DFT results

compound  space group  system  functional  remark  result
Ag12Zn3Ga  P4/mmm  neutral Ag vacancy (site 1 of 5), 32-atom cell, from the pure elements  optPBE-vdW  doubtful: it includes the strain energy of another functional's geometry  ΔE_f 0.33 eV
MgCr5Se8  I-4m2, #119  point defect Mo_Cr (4-fold site), 1 in every 10 substituted  SOGGA  doubtful: the average over energy may be far from the value at the Fermi level itself, and can even change the other way  density of states N(E) averaged over approximately E_F ± 0.4 eV 0.348 states/eV per atom; spin polarization ratio near the Fermi energy 66.57 %
Nb3Mo3SnGe  R3, #146  point defect Sb_Sn, 1 in every 4 substituted  GGA-PBEsol  -  substitution energy E_sub -0.18 eV
(1 1 0)-oriented Ca3Mg2Ag surface  P4/mmm, #123  film 10.5 angstroms in thickness  HSE  -  calculated energy gap 0.00 eV
Mn2ZnGa  Fm-3m, #225  -  DFT-LDA  -  magnetization M 1.30 μB/atom
Ti6Ga2C  Fm-3m  Zn substituting for Ga, 1 in 8  HSE  -  density of states N(E) averaged over approximately E_F ± 0.4 eV 0.620 states/eV per atom; spin polarization ratio near the Fermi energy -9.42 %; net magnetic moment of the simulation cell (spin only) 13.87 μB; highest spin moment of any atom 0.356 μB
(1 0 0)-oriented AlBP2 surface  Pmn21, #31  film 15.5 angstroms in thickness  HISS  -  calculated minimum direct band gap 2.592 eV
(11-20)-oriented HfZrB4 surface  P6/mmm, #191  film 6.3 angstroms in thickness  r²SCAN  -  surface energy per unit area 3.61 J/m^2